K3NpTi2Te6 (C2/m) by r²SCAN+rVV10 => sizes of spin moments (with spin-orbit coupling, Np) 3.62 μB, sizes of spin moments (with spin-orbit coupling, Ti) 1.02 μB, net spin moment (with spin-orbit coupling) 5.89 μB per formula unit
Tl2Bi2NpS6 (C2/m) by r²SCAN+rVV10 => sizes of spin moments (with spin-orbit coupling, Np) 2.79 μB, net spin moment (with spin-orbit coupling) 2.88 μB per formula unit
Tl2VI4Br2 (C2/m) by r²SCAN+U+rVV10 => sizes of spin moments (with spin-orbit coupling, V) 1.26 μB, net spin moment (with spin-orbit coupling) 1.03 μB per formula unit
MnRuIrSn (F-43m) by r²SCAN => sizes of spin moments (with spin-orbit coupling, Mn) 3.91 μB, sizes of spin moments (with spin-orbit coupling, Ru) 0.19 μB
YbMnF6 (P-1) by r²SCAN+U => sizes of spin moments (with spin-orbit coupling, Yb) 0.85 μB, sizes of spin moments (with spin-orbit coupling, Mn) 3.29 μB, net spin moment (with spin-orbit coupling) 3.08 μB per formula unit
NbVRhPt (Pmmm) by r²SCAN => sizes of spin moments (with spin-orbit coupling, V) 1.35 μB
LaNi4Ir (Cmmm) by r²SCAN => sizes of spin moments (with spin-orbit coupling, Ir) 0.19 μB, net spin moment (with spin-orbit coupling) 1.63 μB per formula unit
CuV2Te2O10 (P-1) by r²SCAN => sizes of spin moments (with spin-orbit coupling, Cu) 0.67 μB
MgPuO4 (P21/c) by r²SCAN => sizes of spin moments (with spin-orbit coupling, Pu) 1.75 μB, net spin moment (with spin-orbit coupling) 1.88 μB per formula unit
EuCd2I6 (R-3m) by r²SCAN+rVV10 => sizes of spin moments (with spin-orbit coupling, Eu) 6.88 μB, net spin moment (with spin-orbit coupling) 6.98 μB per formula unit
Cu3AmS3 (P-31m) by r²SCAN => sizes of spin moments (with spin-orbit coupling, Am) 5.82 μB, net spin moment (with spin-orbit coupling) 5.85 μB per formula unit
HfCoNi2 (P4/mmm) by r²SCAN => sizes of spin moments (with spin-orbit coupling, Co) 0.87 μB, sizes of spin moments (with spin-orbit coupling, Ni) 0.18 μB, net spin moment (with spin-orbit coupling) 0.83 μB per formula unit
Ag3TcI2Cl6 (C2/m) by r²SCAN+rVV10 => sizes of spin moments (with spin-orbit coupling, Tc) 1.84 μB, net spin moment (with spin-orbit coupling) 2.07 μB per formula unit
CaEu2YbAs2O (Immm) by r²SCAN => sizes of spin moments (with spin-orbit coupling, Eu) 6.77 μB, sizes of spin moments (with spin-orbit coupling, Yb) 0.15 μB, net spin moment (with spin-orbit coupling) 13.99 μB per formula unit
Ga2CrPuO8 (Cmmm) by r²SCAN+U => sizes of spin moments (with spin-orbit coupling, Cr) 1.75 μB, sizes of spin moments (with spin-orbit coupling, Pu) 2.14 μB, net spin moment (with spin-orbit coupling) 3.90 μB per formula unit
IrVI6 (P-31m) by r²SCAN+U+rVV10 => sizes of spin moments (with spin-orbit coupling, V) 2.00 μB
Ag2TaV2S6 (P-1) by r²SCAN => sizes of spin moments (with spin-orbit coupling, V) 1.82 μB
Ta3VO8 (Cm) by r²SCAN+U => sizes of spin moments (with spin-orbit coupling, V) 2.00 μB
Ra2CuPoO6 (I4/mmm) by r²SCAN+U => sizes of spin moments (with spin-orbit coupling, Cu) 0.65 μB
Cs2NaPa3S8 (R3m) by r²SCAN+rVV10 => sizes of spin moments (with spin-orbit coupling, Pa) 0.51 μB, net spin moment (with spin-orbit coupling) 1.78 μB per formula unit
Na2LaHgF8 (P-1) by r²SCAN => sizes of spin moments (with spin-orbit coupling, Hg) 0.32 μB, net spin moment (with spin-orbit coupling) 0.97 μB per formula unit
CeGdSbI2 (P3m1) by r²SCAN+rVV10 => sizes of spin moments (with spin-orbit coupling, Ce) 1.08 μB, sizes of spin moments (with spin-orbit coupling, Gd) 7.08 μB
AmMg2H6 (P4/mmm) by r²SCAN => sizes of spin moments (with spin-orbit coupling, Am) 5.85 μB
Na2Pd2US4 (C2/m) by r²SCAN => sizes of spin moments (with spin-orbit coupling, U) 1.20 μB
Ra2Cu2AmNbO8 (P4/mmm) by r²SCAN+U => sizes of spin moments (with spin-orbit coupling, Cu) 0.48 μB, sizes of spin moments (with spin-orbit coupling, Am) 5.17 μB
CaEu2UO6 (P2_1/c) by r²SCAN => sizes of spin moments (with spin-orbit coupling, Eu) 6.34 μB, sizes of spin moments (with spin-orbit coupling, U) 0.75 μB, net spin moment (with spin-orbit coupling) 13.90 μB per formula unit
Cs2YPaS4 (P2/m) by r²SCAN+rVV10 => sizes of spin moments (with spin-orbit coupling, Pa) 1.10 μB
LiBa2OsO6 (Fm-3m) by r²SCAN => sizes of spin moments (with spin-orbit coupling, Os) 0.40 μB, net spin moment (with spin-orbit coupling) 0.91 μB per formula unit
Ti4GeBi2 (I4/mcm) by r²SCAN => sizes of spin moments (with spin-orbit coupling, Ti) 0.53 μB
PbNp2Br8 (C2/m) by r²SCAN+rVV10 => sizes of spin moments (with spin-orbit coupling, Np) 3.65 μB, net spin moment (with spin-orbit coupling) 7.77 μB per formula unit
FeIn2PuO8 (Cmmm) by r²SCAN+U => sizes of spin moments (with spin-orbit coupling, Fe) 3.89 μB, sizes of spin moments (with spin-orbit coupling, Pu) 1.27 μB
TlCuIO6 (P312) by r²SCAN => sizes of spin moments (with spin-orbit coupling, Cu) 0.75 μB, net spin moment (with spin-orbit coupling) 1.14 μB per formula unit